Simulation summary

Calculations on Ga2CaSi2As2 (11-26) in R-3m with DFT-r2SCAN yield a surface energy of 0.98 J m⁻².
With r2SCAN+rVV10, we obtain for the (1 1 1) facet of W-Mo compound W5Mo in Cmmm a work function Φ of 4.53 eV.
With DFT-HSE06, we obtain for LiCaAlBi2 in P3m1 a calculated electronic band gap of 0.00 eV.
With optB86b-vdW, we obtain for Mg2N (magnesium nitride) in R-3m a magnetic moment per atom of 0.00 μB/atom.
With DFT-r2SCAN, we obtain for Li2CuVS4 (lithium copper vanadium sulfide) in P222 (temperature: 300) a lattice thermal conductivity along the most conductive direction at room temperature (BTE, r2SCAN) of 10.96 W m-1 K-1, a direction-averaged phonon thermal conductivity of the isotopically pure crystal at room temperature from the Boltzmann transport equation with r2SCAN of 4.92 W m-1 K-1, a r2SCAN BTE 4ph share of heat-carrying phonon scattering at room temperature of 23.4 %, a phonon mean free path at 50% cumulative lattice thermal conductivity at room temperature (BTE, r2SCAN) of 29.0 nm, a r2SCAN phonon thermal conductivity in the a direction at room temperature from Boltzmann transport theory of 2.07 W m-1 K-1 and a b-axis lattice thermal conductivity at room temperature from the Boltzmann transport equation with r2SCAN of 1.64 W m-1 K-1.
Calculations on the Hf-Ru-Ir-Ga compound HfRuIr2Ga2 in P-3m1 with r2SCAN+rVV10 yield a bulk elastic modulus of 241 GPa.
With DFT-HSE06, we obtain for Cu3Ca2O4Cl2 in I4/mmm (carriers: holes) (remark: without spin-orbit coupling) a m_h* in the lightest direction (HSE06) of 0.72 m₀, a HSE06 hole DOS mass of 1.85 m₀, an assured hole density-of-states effective mass (HSE06) of 1.85 m₀, a hole Fermi surface complexity factor (HSE06) of 2.2, an assured hole Fermi surface complexity factor (HSE06) of 2.2 and a min[E_VB1(k) − E_VB2(k)] for the top two valence bands near the VBM (HSE06) of 1.02 eV.
With DFT-PBEsol, we obtain for Mn3Al in I4/mmm a minimum eigenvalue of the electron-phonon resistivity tensor ρ_e-ph at room temperature of 24.09 μΩ cm, a mean current spin polarization ⟨P⟩ (e-ph scattering only) of 41 %, a magnitude of the average transport spin polarization (electron–phonon scattering only) of 41 % and a highest spin polarisation of the phonon-limited conductivity along any direction of 73 %.
With DFT-r2SCAN, we obtain for Y2CF in R-3m a bulk elastic modulus of 90 GPa.
With DFT-PBEsol, we obtain for the Ra-Th-Hg compound Ra3ThHg4 in P4/mmm a bulk elastic modulus of 36 GPa.
Calculations on Ti5C4H in C2/m with linear response in r2SCAN yield a λ of 0.26.
Calculations on CuZn4O5 (copper zinc oxide) in I-4 (temperature: 300) with Boltzmann equation in the hybrid HSE06 (remark: without scattering by spins) yield an average lattice thermal conductivity at room temperature (HSE06) of 6.2 W m-1 K-1, a lattice thermal conductivity along the least conductive direction at room temperature (BTE, HSE06) of 6.00 W m-1 K-1 and a ratio of largest to smallest principal lattice thermal conductivity at room temperature from the phonon Boltzmann equation at the HSE06 level of 1.04.
Calculations on Ca2BN2Cl in R-3m with DFT-r2SCAN yield an E_form of -1.75 eV per atom.
With r2SCAN+U, we obtain for Hf3V4O16 in P-1 a ρ of 6.50 g/cm3 and a formation energy ΔE_cp relative to the most competing phases of 52 meV/atom.
With DD-r2SCANH with spin-orbit coupling, we obtain for Cu2B2Se3S in C2 an E_g^dir − E_g (DD-r2SCANH) of 0.00 eV.
With r2SCAN+U, we obtain for NdCr19O48 in P1 (remark: 4f levels left out) a calculated electronic band gap of 1.79 eV.
Calculations on Dy4MgAl2ZrO12 in P-1 with r2SCAN+rVV10 (remark: 4f moments left out) yield a magnetic moment per atom of 0.00 μB/atom.
Calculations on K2Pt2Ge in C2221 with DFT-r2SCAN yield a G-modulus of 21 GPa and a Young modulus of 54 GPa.
Calculations on the (10-10) facet of TiMoC2 (titanium molybdenum carbide) in P63/mmc with DFT-r2SCAN yield a surface energy of 2.83 J m⁻².
With DFT-r2SCAN, we obtain for TiO2 in Pmmn an E_form of -3.26 eV per atom. Measurements on TiO2 (orthorhombic) find a formation enthalpy of -3.15 eV/atom (293 K).
Calculations on the (10-11) facet of Ti-Be compound Ti2Be17 in R-3m with DFT-r2SCAN yield a surface energy of 2.71 J m⁻².
Calculations on Ba3Co2F12 (barium cobalt fluoride) in Pn-3m with r2SCAN+rVV10 yield a magnetic moment per atom of 0.00 μB/atom.
With r2SCAN, an upper bound, we obtain for wurtzite ZnO in P63mc an E_nonpolar − E_polar of 59.1 meV/atom and a polarization switching barrier of 59.1 meV/atom.
With AMSET without the carriers' screening of phonons (r2SCAN's bands fitted to HSE06's, with spin-orbit coupling), we obtain for MgSb2 in I4122 (temperature: 600, bands: hse06, carriers: holes, doping: 19) a Fröhlich scattering rate for holes in the pristine material at 600 K of 54.1 per ps and a p-type Seebeck coefficient S (10¹⁹ cm⁻³, 600 K, AMSET) of 436 μV/K.
Calculations on Ba3Te2O9 in P63/mmc with DFT-r2SCAN yield a magnetic moment per atom of 0.00 μB/atom.
With r2SCAN+U, we obtain for SrW2O6 (strontium tungsten oxide) in C2/m a Λ_50 (r2SCAN+U phonon BTE, 300 K) of 22.3 nm and a Γ_4ph/Γ_total of heat-carrying phonons at room temperature (r2SCAN+U, BTE) of 6.0 %.
With rev-vdW-DF2, we obtain for AgBiC2O6 in R3m a magnetic moment per atom of 0.00 μB/atom.
With DFT-r2SCAN, we obtain for Be2Si2C3 in P42/nmc a ρ of 2.97 g/cm3, a formation energy ΔE_cp relative to the most competing phases of 133 meV/atom and a cohesive energy E_c of 5.84 eV per atom.
With r2SCAN+U, we obtain for MnFeO2 (manganese iron oxide) in P-4m2 a magnetic moment per atom of 0.25 μB/atom.
With DFT-r2SCAN, we obtain for PrAc2RhO7 (praseodymium actinium rhodium oxide) in Cmcm (remark: 4f levels left out) a calculated electronic band gap of 0.10 eV.
With r2SCAN+rVV10, with independent particles, we obtain for SbTeSe in C2/m an imaginary refractive index k of the film at 193 nm of 1.53 and a refractive index n of the film at 193 nm of 1.06.
With DFT-r2SCAN, we obtain for the Co-Zn compound CoZn in Pmma a highest magnetic moment on any atom of 1.79 μB, a magnetization of 0.00 T, a magnitude of the spin polarization at the Fermi level of 0.00 % and a min(E_non-FM) − E_FM of -39.1 meV per magnetic atom.